Computed values

crystal	symmetry	system	theory	remark	result
cubic Cu8 O3 Se1	F-43m	-	MACE-MPA-0+D3(BJ) (machine-learned potential)	-	highest zone-centre vibration of the computed cell 702.7 cm⁻¹
tetragonal Ba2 Hf1 O4	I4/mmm	-	PBEsol	-	highest zone-centre vibration of the computed cell 797.8 cm⁻¹
tetragonal Ga2 P4 Si1 Zn1	I-42m	-	r²SCAN	-	highest zone-centre vibration of the computed cell 473.3 cm⁻¹
HfZr3Sb2	P1	-	r²SCAN	doubtful: differences from other cells or methods may come from unequal k-meshes, smearings or other settings	highest zone-centre vibration of the computed cell 263.9 cm⁻¹
cubic Au1 Bi1 Pb1	F-43m	-	PBEsol	-	highest zone-centre vibration of the computed cell 102.8 cm⁻¹
NaMnSb	P4/nmm	-1% uniaxial strain along [100]	MACE-MPA-0 (machine-learned potential)	-	highest zone-centre vibration of the computed cell 181.2 cm⁻¹; energy relative to the unstrained cell 0.310 meV/atom; uniaxial stress, positive in tension -0.372 GPa
cubic Au4 Bi1 Pb4 Sb3	P-43m	-	r²SCAN	-	highest zone-centre vibration of the computed cell 108.5 cm⁻¹; energy of mixing from AuPbSb and AuPbBi in the F-43m structure 0.172 meV/atom
monoclinic Cu2 Ga1 Ni1 Pt2	P2/m	-	MACE-MPA-0 (machine-learned potential)	-	highest zone-centre vibration of the computed cell 229.8 cm⁻¹; energy of mixing from Ni3Cu2Ga and Pt3Cu2Ga in the Cmmm structure -19.12 meV/atom
tetragonal As2 Hf1 Rh2 Ti1	P-4m2	-	r²SCAN	-	highest zone-centre vibration of the computed cell 268.6 cm⁻¹; energy of mixing from TiRhAs and HfRhAs in the F-43m structure 8.297 meV/atom
orthorhombic As1 O4 Ta1	Pnc2	-	PBEsol	-	highest zone-centre vibration of the computed cell 815.9 cm⁻¹
NbTaGe	Fmmm	-	MACE-MPA-0 (machine-learned potential)	-	highest zone-centre vibration of the computed cell 252.4 cm⁻¹
tetragonal MnSe (manganese(II) selenide)	I-4m2	-	HSE06	-	highest zone-centre vibration of the computed cell 210.7 cm⁻¹; largest spin moment on one atom 4.527 μB